{"compound": "Ga2Al3BAs6", "space_group": "No. 6", "system": "point defect Pb_Ga (site 2 of 2), 1 in 4", "method": "DFT-PBEsol", "remark": "doubtful", "energy of substitution [eV]": 1.70}
{"compound": "TiAl3-type Pd3In", "space_group": "I4/mmm", "system": "Sn substituting for In, 1 in 8", "method": "r2SCAN+D3(BJ)", "energy of substitution [eV]": -0.11}
{"compound": "YRh2NiB", "space_group": "No. 10", "system": "point defect Ag_Ni, 1 in 6", "method": "DFT-r2SCAN", "remark": "doubtful: it includes the strain energy of another functional's geometry", "energy of substitution [eV]": 1.29}
{"compound": "Y9In3N2", "space_group": "P-3m1", "system": "Pb substituting for In (site 2 of 2), 1 in 6", "method": "DFT-r2SCAN", "energy of substitution [eV]": 0.10}
{"compound": "Ta2W3C5", "space_group": "Cm", "system": "Mo substituting for W (site 2 of 2), 1 in 9", "method": "PET-OMat-S (machine-learned potential)", "energy of substitution [eV]": -0.04}
{"compound": "Zn4Se3Te", "space_group": "Pmm2", "system": "S substituting for Te, 1 in 4", "method": "r2SCAN+D3(BJ)-ATM", "energy of substitution [eV]": -0.79}
{"compound": "SrRuIrSi2", "space_group": "No. 119", "system": "point defect Mo_Ru, 1 in 5", "method": "DFT-r2SCAN", "energy of substitution [eV]": 1.60}
{"compound": "CoNiGe4", "space_group": "No. 69", "system": "point defect Al_Ge, 1 in 16", "method": "DFT-r2SCAN", "energy of substitution [eV]": -0.82}
{"compound": "Ag2Al", "space_group": "No. 129", "system": "point defect Cu_Ag (next to 12 Ag), 1 in 16", "method": "DFT-r2SCAN", "energy of substitution [eV]": 0.42}
{"compound": "moissanite-6H (SiC)", "system": "point defect Li_Si (site 1 of 3), 1 in 24", "method": "GAM", "remark": "doubtful", "energy of substitution [eV]": 5.18}
{"compound": "2H-MoSe2", "space_group": "No. 194", "system": "point defect Pd_Mo, 1 in 8", "method": "rVV10", "energy of substitution [eV]": 3.12}
{"compound": "vacancy-ordered double perovskite Cs2TeBr6", "space_group": "No. 225", "system": "point defect Cl_Br, 1 in 24", "method": "DFT-r2SCAN", "energy of substitution [eV]": -0.23}